DFT results

When the Ca_Zr–Si_Zr pair in monoclinic zirconium oxide (space group P2₁/c) (charge -1, spin 1/2, about C1 symmetry, nucleus: Ca with 7 O at 2.19 to 2.61 Å, part of the defect, 4.69 Å from the atom with the most spin) is calculated with r²SCAN on HSE06 geometries (remark: this charge is never the stable one; the isotropic part lacks core polarization), the isotropic ⁴³Ca hyperfine coupling a is -1.32 MHz and the anisotropic ⁴³Ca hyperfine constant b (A∥ = a + 2b) is -0.64 MHz. We ran rev-vdW-DF2 on Rh(hfac)(CO)2 adsorbed on Rh(111) precovered with 5.7 NH per nm² (1.57 nm² cell, hfac: hexafluoroacetylacetonate) and found that its maximum C-F bond length within the adsorbate is 1.36 Å. When Au on Si's site next to Sn on Si's site in diamond cubic Si (space group Fd-3m) (charge +1, spin 1, about C3v symmetry, nucleus: Si with 4 Si at 2.34 to 2.36 Å, 3.91 Å from the atom with the most spin, mean of 6 alike) is calculated with DD-PBE0 on HSE06 geometries (remark: the ground state is unsure; the isotropic part lacks core polarization), the isotropic HFCC of ²⁹Si is -2.83 MHz and the ²⁹Si anisotropic hyperfine parameter b (with A∥ = a + 2b) is -1.97 MHz. When the recoil ejection of NH3 from the surface of GaN(0001) terminated by NH₂ on 75 % and NH₃ on 25 % of the top-layer Ga atoms (individual trajectory after a 2.521 eV surface-normal kick toward the vacuum on NH₃ as a whole, linked to the slab by 1 N–Ga bond, its N located 0.55 Å below the uppermost atom, 1.05 nm² cell at 0 K) is calculated with r²SCAN molecular dynamics (remark: may be off, as the trajectory didn't conserve energy well), the PE gain (t = 134.8 fs) is 2.06 eV. When the gas-phase ligand exchange TaH3Cp2 + Zn(C2H5)2 → TaH2(C2H5)Cp2 + ZnH(C2H5) is calculated with transition-state theory with Eckart tunneling on ωB97M-V//ωB97X-D3(BJ) (remark: not checked against measurements; part of the path wasn't followed, so the barrier may be higher), the log10(k_∞/k_coll) at 100 °C is -19.4, the log10(k_∞/k_coll) at 200 °C is -16.7, the log10(k_∞/k_coll) at 300 °C is -15.0 and the log10(k_∞/k_coll) at 400 °C is -13.8. When the etch step CF3I(g) → CF3 (on 1 In) + I (on 1 P) (CF3I breaking its C-I bond) on clean (110) surface of InP (1.47 nm² slab cell) is calculated with transition-state theory on ωB97M-V//r²SCAN+rVV10 (remark: not checked against measurements), the log10 of the gas-surface reaction rate per open site in s⁻¹ at 1 Torr and 25 °C, gas phase as the initial state is -9.9, the log10 of the gas-surface reaction rate per open site in s⁻¹ at 1 Torr and 250 °C, gas phase as the initial state is -5.0, the log10 of the gas-surface reaction rate per open site in s⁻¹ at 1 Torr and 600 °C, gas phase as the initial state is -2.2, the log10(k/s⁻¹) from the adsorbed state at 25 °C is -7.7, the log10(k/s⁻¹) from the adsorbed state at 250 °C is 1.0 and the log10(k/s⁻¹) from the adsorbed state at 600 °C is 5.7. When an Au_In center in wurtzite indium(III) nitride (atoms exchanged with reservoirs of the pure elements) is calculated with r²SCAN with HSE06 band edges (remark: an unsure finite-size correction; not checked against measurements), the defect formation energy with E_F halfway between the VBM and CBM is 4.25 eV and the stable charge state q at midgap E_F is 2 e. When SiH₃ adsorbed on an IrSi(011) slab (axes b < a < c), Si-terminated and precovered with 7.6 Si per nm² (slab cell with a surface area of 1.57 nm²) is calculated with RPBE//rev-vdW-DF2 (remark: the same calculation in rev-vdW-DF2 missed its lab check on clean surfaces), the formation energy w.r.t. SiH₄(g) + H₂(g) is -0.35 eV. When the Sc_Hf–Sn_Hf pair in monoclinic hafnium dioxide (space group P2₁/c) (charge 0, spin 1/2, about C1 symmetry, nucleus: O with 3 Hf at 2.03 to 2.16 Å, 2.78 Å from the atom with the most spin) is calculated with r²SCAN on HSE06 geometries (remark: in a test radical the isotropic part was over 25% off the all-electron value), the ¹⁷O A_iso is -10.7 MHz and the A_dip(¹⁷O) (A∥ = A_iso + 2A_dip) is -10.9 MHz. When the reaction B-N + H2S → B-SH + H-N of one molecule with one B-N bond in amorphous sp²-BN (single typical site: bond length 1.42 Å, B under attack with 3 N neighbors, departing N with 3 B neighbors and angles to the bond of 102° and 115°) is calculated with PBE0-D3(BJ) on r²SCAN+rVV10 geometries (remark: not checked against measurements; the glass is a bond-switching model), the energy of the molecular precursor state relative to the gas-phase molecule plus the empty glass is -0.06 eV. When the reaction Ir(C2H4)2(acac)* → Ir(CH3C(O)CC(CH3)O)(C2H4)2* + H* on Ir(111) precovered with 15.5 Zn per nm² (1.61 nm² cell, acac: acetylacetonate) is calculated with RPBE//rev-vdW-DF2 (remark: the barrier may be far too high, as the path may not begin at the reactant's lowest pose), the transition-state energy relative to the gas-phase reactant is 3.09 eV. When the La_Hf–W_Hf pair in HfZrO₄ (hafnium zirconate) (space group Pc) (polar orthorhombic phase, Hf and Zr in alternate (001) planes, charge -2, spin 3/2, about C1 symmetry, nucleus: W with 6 O at 2.07 to 2.19 Å, part of the defect and with the most spin) is calculated with PBEsol on HSE06 geometries, the N↑ − N↓ in the atom's Voronoi cell is 1.971 electrons. When vacancy-mediated Rh diffusion in MoP (molybdenum monophosphide) (space group P6̄m2) (P-substitutional, in a pair with V_P, rich limits at Δμ_i = 0 or zero vacancy formation energy, whichever is reached first, without other compounds) is calculated with RPBE on r²SCAN geometries (remark: the same calculation in r2SCAN missed its lab check; an upper bound; diffusion in real samples may be far faster), the Mo-rich activation energy for diffusion via equilibrium vacancies is 2.97 eV and the P-rich activation energy for diffusion via equilibrium vacancies is 4.23 eV. When Si on Sb's site next to a vacancy of Sb in zinc-blende GaSb (space group F-43m) (charge 0) is calculated with r2SCAN (remark: such values missed their lab check, which had only other elements; one k-point can split like atoms by about 0.3 eV), the initial-state shift in Ga 2p core-electron binding energy (ΔCEBE) from its perfect-crystal value, for a single atom 4.1 Å from the defect center is 0.36 eV, the initial-state shift in Ga 2p core-electron binding energy (ΔCEBE) from its perfect-crystal value, for a single atom 4.4 Å from the defect center is -0.21 eV, the initial-state shift in Sb 3d core-electron binding energy (ΔCEBE) from its perfect-crystal value, for a single atom 4.8 Å from the defect center is -0.07 eV, the initial-state shift in Sb 3d core-electron binding energy (ΔCEBE) from its perfect-crystal value, for a single atom 4.9 Å from the defect center is 0.13 eV, the initial-state shift in Sb 3d core-electron binding energy (ΔCEBE) from its perfect-crystal value, for a single atom 5.5 Å from the defect center is 0.03 eV and the initial-state shift in Sb 3d core-electron binding energy (ΔCEBE) from its perfect-crystal value, for a single atom 5.6 Å from the defect center is -0.08 eV. When the band of the N-H stretch of hydrogen-bonded NH bonded to two Si (one mode per cell) at the reacting site after the step N-H* + SiMe3(NMe2) → N-SiMe3* + HNMe2 on β-phase Si₃N₄ (101̄0) surface with areal densities of 4.5 NH₂/nm² and 4.5 NH/nm² (1.3 nm² per periodic cell) is calculated with r²SCAN+rVV10 (remark: such values missed their lab check in r2SCAN+rVV10; the product may have lower forms), the harmonic vibrational wavenumber ν̃ is 3353 cm⁻¹ and the harmonic wavenumber after deuteration (H → D) is 2447 cm⁻¹. We ran harmonic transition-state theory on optB88-vdW//rev-vdW-DF2 on the elementary step CH₃CH₂I(ad) → C₂H₅(ad) + I(ad) on acac-modified Mo(110) (ligand density 2.3 nm⁻²) (1.75 nm² cell, acac: acetylacetonate) (remark: the same calculation in rev-vdW-DF2 missed its lab check on clean surfaces' barriers; the layer has a lower arrangement that the search missed) and found that its log10(k_f/s⁻¹) at 200 °C is 6.0, its log10(k_f/s⁻¹) at 300 °C is 7.2 and its log10(k_f/s⁻¹) at 400 °C is 8.1. When a Zn atom (bonded to 4 O; 3.79 Å from the defect) at an O vacancy (charge 0; the missing O was bonded to 2 Ga and 1 Zn; nearest metals Ga at 1.7 Å, Ga at 1.7 Å, Zn at 2.8 Å, Ga at 3.2 Å and Ga at 3.3 Å) in amorphous multicomponent oxide with In, Ga and Zn cations in a mole ratio of 1:3:2 is calculated with HSE06 on r²SCAN geometries (remark: such values missed their lab check; a learned potential made the glass), the ⁶⁷Zn quadrupole coupling constant (C_Q) is -37.1 MHz. We ran r²SCAN+rVV10 on the reaction S(g) → S(surface) on initially unpassivated TiN(100) with sulfur adsorbed to an areal density of 1.4 atoms/nm² (0.71 nm² slab cell) (remark: not checked against measurements; a rebuilt layer, which a real surface needn't reach) and found that its avg. reaction energy, zero to current coverage is -4.20 eV. We ran HSE06 on r²SCAN geometries on a Zn atom (bonded to 3 O; to 4 O without the defect; 3.88 Å from the defect) at an O vacancy holding one H (charge -1; as H on metal; the missing O was bonded to 4 Zn; nearest metals Zn at 1.9 Å, Zn at 1.9 Å, Zn at 2.0 Å, Zn at 2.5 Å and In at 3.0 Å) in amorphous InZnO_x (In/Zn = 1/5) (remark: such values missed their lab check; a learned potential made the glass; it may ionize in a larger cell; metals trap two of the electrons, and in HSE06 such forms are almost never as stable as charge +1) and found that its ⁶⁷Zn quadrupole coupling constant (C_Q) is -48.7 MHz. We ran r2SCAN on an O atom (bonded to 1 In and 3 Zn; 2.88 Å from the defect) at interstitial H (charge +1; as a hydroxyl; nearest metals Zn at 2.3 Å, Zn at 2.5 Å, In at 2.7 Å, In at 2.7 Å and In at 2.7 Å) in amorphous InZnO_x (In/Zn = 1/2) (remark: such values missed their lab check; a learned potential made the glass) and found that its C_Q(¹⁷O) is 2.42 MHz and its η (EFG) is 0.66. When an O atom (of a hydroxyl; neighbours Zn at 2.12 Å (which has 4 O), Zn at 2.13 Å (4 O), In at 2.21 Å (6 O); H at 0.996 Å; 1.0 Å from the defect) at interstitial H (charge +1; as a hydroxyl; nearest metals Zn at 2.5 Å, In at 2.6 Å, Zn at 2.6 Å, In at 2.8 Å and In at 3.0 Å) in a-InGaZnO₄ at a low density of 4.75 g/cm³ (spectrum broadened by 1 eV, photon energies calibrated using the experimental ZnO peak) is calculated with LAK with a full core hole on r²SCAN geometries (remark: such values missed their lab check; a learned potential made the glass), the O K-edge onset energy (σ = 0.25 Mb) is 533.23 eV, the O K-edge XAS intensity-weighted average energy (IWAE, 528–548 eV) is 539.21 eV, the oxygen K-edge absorption peak energy (1st of 2 peaks) is 537.7 eV and the O K-edge NEXAFS peak energy (2nd peak out of 2) is 540.6 eV. When perovskite BaTiO3 with 1 La for Ba and 1 Li for Ba in 8 formula units (lowest arrangement found, stress-free, space group P4mm, pseudocubic axes a ≤ b ≤ c) is calculated with LDA (remark: not checked against measurements), the unit-cell dimension a is 3.901 Å, the b lattice parameter is 3.901 Å, the unit-cell edge length c is 3.965 Å, the formula-unit volume is 60.33 Å3 and the mean metal–anion–metal bridging angle between octahedra is 172.6 deg. When an Os_Ga center in β-gallia (charge +1, spin 1, on the Ga site with 6 O at a mean 2.00 Å, about Cs symmetry, nucleus: Ga with 6 O at 1.91 to 2.16 Å, 3.14 Å from the atom with the most spin, mean of 2 alike) is calculated with DD-PBE0 on HSE06 geometries, the nuclear quadrupole coupling constant (NQCC) of gallium-69 is 12.6 MHz and the N↑ − N↓ in the atom's Voronoi cell is 0.007 electrons. When the Ge_C–Mg_C pair in C (carbon) (space group Fd3̄m) (charge -1, spin 1/2, about Cs symmetry, nucleus: C with 4 C at 1.49 to 1.58 Å, 2.24 Å from the atom with the most spin, mean of 2 alike) is calculated with DD-PBE0 on HSE06 geometries, the carbon-13 contact hyperfine coupling is 35.6 MHz, the ¹³C anisotropic hyperfine parameter b (A∥ = a + 2b) is 1.52 MHz and the N↑ − N↓ in the atom's Voronoi cell is 0.019 electrons.